DFT results

According to r²SCAN+rVV10 with independent particles and HSE06's gap, where absorption reaches 1 per μm, ZrAl3ZnN5 [#160] (remark: by direct transitions alone, 1.08 eV above the indirect gap) has an absorption onset (α = 1 μm⁻¹) of 3.56 eV.
According to an independent-particle absorption spectrum (r²SCAN, shifted to HSE06's gap), CsVNF3 [R3m] has an absorption onset (α = 1 μm⁻¹) of 5.44 eV, an IPA optical dielectric constant of 1.61, an Abbe number Vd of 36.3, a polarization anisotropy of the absorption onset of 0.00 eV and a theoretical absorption onset relative to the band gap of 0.00 eV.
At the r²SCAN+rVV10 with independent particles and HSE06's gap, where absorption reaches 1 per μm level, LiBC [#194] (remark: by direct transitions alone, 0.35 eV above the indirect gap) shows an absorption onset (α = 1 μm⁻¹) of 1.95 eV.
According to r²SCAN+rVV10 with independent particles and r²SCAN+rVV10's gap, where absorption reaches 1 per μm, Ag3K3As2 [#166] has an absorption onset (α = 1 μm⁻¹) of 1.31 eV.
At the an independent-particle absorption spectrum (r²SCAN, shifted to HSE06's gap) level, AlSbI [#164] (remark: by direct transitions alone, 0.53 eV above the indirect gap) shows an absorption onset (α = 1 μm⁻¹) of 2.04 eV.
At the r²SCAN+rVV10 with independent particles and HSE06's gap, where absorption reaches 1 per μm level, sulvanite-type Cu3TaS4 [P-43m] (remark: by direct transitions alone, 0.52 eV above the indirect gap) shows an absorption onset (α = 1 μm⁻¹) of 3.43 eV.
At the an independent-particle absorption spectrum (r²SCAN+D4, shifted to HSE06's gap) level, ZnTe4Cl4 [I-4] (remark: by direct transitions alone, 0.64 eV above the indirect gap) shows an absorption onset (α = 1 μm⁻¹) of 1.82 eV.
At the r²SCAN+rVV10 with independent particles and HSE06's gap, where absorption reaches 1 per μm level, α-K2Te2 (remark: by direct transitions alone, 2.01 eV above the indirect gap) shows an absorption onset (α = 1 μm⁻¹) of 2.97 eV.
At the r²SCAN with independent particles and rev-vdW-DF2's gap, where absorption reaches 1 per μm level, MgIn2Te4 [I-4] shows an absorption onset (α = 1 μm⁻¹) of 1.13 eV.
At the r²SCAN with independent particles and HSE06's gap, where absorption reaches 1 per μm level, delafossite ScCuO2 [#166] (remark: by direct transitions alone, 0.05 eV above the indirect gap) shows an absorption onset (α = 1 μm⁻¹) of 3.65 eV.
According to r²SCAN+rVV10 with independent particles and HSE06's gap, where absorption reaches 1 per μm, Cs2TeSe2 [Imm2] (gap: HSE06, wavelength: 589, thickness: 500) (remark: by direct transitions alone, 1.20 eV above the indirect gap) has an absorption onset (α = 1 μm⁻¹) of 2.62 eV.
At the r²SCAN+rVV10 with independent particles and HSE06's gap, where absorption reaches 1 per μm level, PtCs2S2 [#71] (remark: by direct transitions alone, 0.40 eV above the indirect gap) shows an absorption onset (α = 1 μm⁻¹) of 2.75 eV.